Calculated properties

formula	system	theory	remark	result
In(acac)3 adsorbed on hydroxylated β-Ga2O3(010), with 5.8 terminal OH and 5.8 bridging OH per nm²	associative (non-dissociative) adsorption at 0.49 nm⁻²	ωB97M-V//r2SCAN+rVV10	not checked against measurements; partly dissociated, with a bond stretched by over 18%	E_slab+ads − E_slab − E_ads,free -1.96 eV
a-InGaZnO (In:Ga:Zn = 10:1:1)	In atom (bonded to 5 O at 2.07 to 2.28 Å), pristine, quenched model 2	LAK on r2SCAN geometries	such values missed their lab check, which had only other elements; a learned potential made the glass	quadrupole coupling constant C_Q of ¹¹⁵In 130 MHz
gaseous Ta(OEt)⁺	quartet, cation of: ethoxotantalum	ωB97X-D3(BJ)	a ground state's spin is unsure	distance between the tantalum and oxygen atoms 1.764 Å
hafnon (HfSiO4)	oxygen divacancy (V_{O}–V_{O}), charge -3, spin 1/2, about C1 symmetry, nucleus: O with 1 Si at 1.71 Å and 2 Hf at 2.08 to 2.17 Å, 3.76 Å from the atom with the most spin	HSE06	-	principal component of A(¹⁷O) with the smallest absolute value -19.8 MHz; ¹⁷O principal hyperfine coupling constant (middle by magnitude) -20.1 MHz; largest-magnitude principal value of the ¹⁷O hyperfine tensor -27.8 MHz; core correction A1c to the ¹⁷O Fermi-contact hyperfine coupling 1.56 MHz
Mo self-diffusion along the Σ7 (321)[-111] symmetric tilt grain boundary in bcc Mo	-	PBEsol	the same calculation in r2SCAN missed its lab check	activation energy for Mo vacancy migration along [-111] 1.11 eV; activation energy for Mo vacancy migration along [1-45] 1.57 eV; Em of the Mo self-interstitial along [-111] 0.55 eV; Em of the Mo self-interstitial along [1-45] 1.91 eV
solid Os(C7H10)(C6H6) (C7H10 has SMILES CC1=CCCC=C1)	molecular crystal, space group P212121, 4 formula units per primitive cell, hypothetical packing copied from the Ru analogue	r2SCAN-D4//rev-vdW-DF2	the same calculation in rev-vdW-DF2 missed its lab check on differences between like compounds	static energy of sublimation ΔE_sub, phonons and molecular vibrations excluded 93.3 kJ mol⁻¹; sublimation enthalpy at 298 K from the static energy with a −2RT correction 88.3 kJ mol⁻¹; van der Waals (D4) contribution to the static-lattice sublimation energy 61.3 kJ mol⁻¹
slab model of the orthorhombic Pca21 HfO2 (011) surface (free-standing, 8 cation layers)	polar c direction, ε∥ = -3% (biaxial), both faces bare	r2SCAN+rVV10	not checked against measurements; it may have no barrier to the lower form; only metastable	mean bond distance from O to its 2 nearest-neighbor cations at the surface the polarization points away from 1.99 Å; average Bader charge of 2-fold cation-coordinated oxygen at the negatively polarized surface -1.24 e; mean bond distance from O to its 3 nearest-neighbor cations at the surface the polarization points away from 2.08 Å; average Bader charge of 3-fold cation-coordinated oxygen at the negatively polarized surface -1.30 e
amorphous In-Ga-Zn oxide (In:Ga:Zn = 2:2:1)	O atom (bonded to 4 In; 2.95 Å from the defect) at interstitial H (charge +1; as a hydroxyl; nearest metals In at 2.4 Å, In at 2.6 Å, Ga at 2.7 Å, In at 3.1 Å and In at 3.3 Å)	LAK on r2SCAN geometries	such values missed their lab check; a learned potential made the glass; includes a lasting rearrangement of the glass	NQCC C_Q for ¹⁷O -1.91 MHz
vacancy-compensated Ba-doped Pca2₁ HfO2, Ba on 3.12% of cation sites and vacancies on 1.56% of O sites	(001) layer under equibiaxial strain of -1%, one Hf31BaO63 special quasi-random cell, domain-wall-free polarization reversal through the tetragonal phase	PBEsol	not checked against measurements	polarisation switching barrier 87.6 meV per formula unit; end-point energy difference of the switching path (final minus initial) at fixed dopant arrangement 50.8 meV per formula unit; switched charge density along c divided by two (Ps) 51.1 μC/cm²
Si3N4(0001) (β phase, NH2: 6.0 nm⁻², NH: 6.0 nm⁻²)	surface N atom (bonded to H, N and 2 Si; donating an H bond to N; 1.4 Å below the adsorbate-free surface's top heavy atom) beside reacted XeF2 (split into Xe (with no bond to the surface), F (with no bond to the surface) and F (on Si)), adsorbed at an areal density of 0.67/nm²	HSE06 ΔSCF on r2SCAN+rVV10 geometries	its lab check passed, but had no case like this; other products may be lower	BE(N 1s) relative to E_vac of the surface prior to adsorption (single-line experimental calibration) 403.84 eV; N 1s binding energy shift relative to the substrate peak 3.41 eV
α-AlF3(01-12) + 1 AlF3	reaction AlH2* + F* + SiH4(g) → AlH3* + SiH3F(g) at the added Al atom (originally bonded to 5 F), in-plane supercell area: 1.92 nm2	HSE06-D3(BJ)//r2SCAN+rVV10	not checked against measurements; a state may be metastable	reaction energy of the ligand uptake step 1.11 eV
interstitial O in amorphous In-Ga oxide (In:Ga = 1:5)	at a site where it rests at charge 0 as a peroxide ion, with O bonded to Ga at 1.88 Å, Ga at 1.96 Å, and O bonded to Ga at 1.87 Å	r2SCAN	a learned potential made the glass; not checked against measurements, and a related check on crystals missed; the RPA puts such levels lower in energy; one site in one model	(0/2−) level's depth below the conduction band minimum 1.04 eV